Compound	Symmetry	Case	experiment	Theory	Remark	Result
AgCu2Sn	F-43m	-	-	r2SCAN	-	atomic volume 15.9 Å³ per atom
AuSbAsBr	R3m, no. 160	-	-	PET-OMAD-S+D3(BJ) (machine-learned potential)	-	E_form 0.07 eV atom⁻¹
MgTi4O8	R-3m, no. 166	-1.6% biaxial strain in the (0001) plane	-	r2SCAN	-	atomic volume 11.0 Å³ per atom
Pb4Ti2Sb2O13	Imm2, no. 44	+1.5% biaxial strain in the (100) plane, other dimensions held	-	PBE	-	electron effective mass m* 0.32 m₀
TiZr2TaSi4	Pmm2, no. 25	+2.4% uniaxial strain along [010]	-	PBE	-	longest center-to-vertex distance in the Si coordination polyhedron 3.109 Å; ⟨ε_⊥⟩ -1.026 %
ZnS	P63mc	+2% biaxial strain in the (0001) plane	unstrained ZnS (phase not stated): electron mass = 0.28 m_e (300 K)	PBEsol	-	electron effective mass m* 0.16 m₀
SnSi4Ge5	Imm2, no. 44	-2% biaxial strain in the (001) plane	-	PET-OMAD-S (machine-learned potential)	-	atomic volume 22.0 Å³ per atom
NaSb	P2_1/c, no. 14	-	-	PBEsol	-	electron effective mass m* 0.25 m₀
Si5GeN8	Cc, no. 9	+2.25% shear strain between [001] and [010]	-	PET-OMAD-S (machine-learned potential)	-	ΔE vs. the undeformed cell 1.920 meV/atom; shear stress 2.545 GPa
MoS3	-	sheet, +1% biaxial strain in its plane	-	LDA	-	E_vac − E_VBM 6.28 eV
VMoN2	P-3m1, no. 164	-	-	PET-OMat-S (machine-learned potential)	-	E_form -0.81 eV atom⁻¹
KNa2SbCl6	P4/m, no. 83	-	-	PBE+D3(BJ)	-	E_form -1.44 eV atom⁻¹
MgPb5Se3Te3	P3m1, no. 156	-	-	PBE+D3(BJ)	-	m_h* (harmonic average over directions) 0.511 m₀
Nb2MoReS8	Pmm2, no. 25	-0.8% uniaxial strain along [100]	-	TPSS	-	calculated VBM–CBM gap 0.00 eV
Na2CoAlO4	C2/m, no. 12	-	-	PBEsol	-	S-wave velocity of the polycrystalline material 4.755 km/s; elastic Debye temperature θ_D 743.4 K
Cu2MnF8	P2_1/c, no. 14	-	-	PBE+U	-	unit cell dimension a 5.484 Å; b lattice parameter 4.639 Å; lattice constant c 10.96 Å; ∠(a, c) of the conventional cell 106.0 degrees
pyrite-type SnO2	Pa-3	+2% biaxial strain in the (111) plane, other dimensions held	unstrained SnO2 (P42/mnm): electron mass = 0.3 m_e (density-of-states)	PBE	doubtful: the gap is so narrow that the bands may be inverted	electron effective mass m* 0.08 m₀
TaTi2C2N	P-3m1, no. 164	-	-	PBEsol	-	c-axis resistivity scaling figure of merit (ρ_0λ) 8.894 10⁻¹⁶ Ω m²
Cd5S4Te	R3m, no. 160	-	-	PBE	-	atomic volume 28.4 Å³ per atom
In5P2AsBi2	Cm	-	-	r2SCAN	-	mean bond length between the Bi site and its 4 nearest neighbours 2.873 Å
NaAg3Li4S4	P-43m, no. 215	-	-	PBEsol	-	m_h* (harmonic average over directions) 0.456 m₀; shear modulus (VRH average) 19.43 GPa; isotropic Young's modulus in the Voigt–Reuss–Hill (VRH) scheme 52.09 GPa; elastic tensor component C11 81.73 GPa; elastic tensor component C12 40.89 GPa
MoPt2Si3	Pmc2_1, no. 26	+3% uniaxial strain along [100], other dimensions held	-	PBEsol	-	near-Fermi-level density of states (DOS, window half-width ≈ 0.4 eV) 0.217 states/eV per atom; ΔE vs. the undeformed cell 12.80 meV/atom; uniaxial stress σ (positive in tension) 9.233 GPa
InGaAl2N4	P-6m2, no. 187	at 8 GPa	-	PBEsol	-	calculated smallest direct gap 1.978 eV
Pb2TiSnO6	P4mm	-2.4% uniaxial strain along [001]	-	LDA	-	electron effective mass m* 0.47 m₀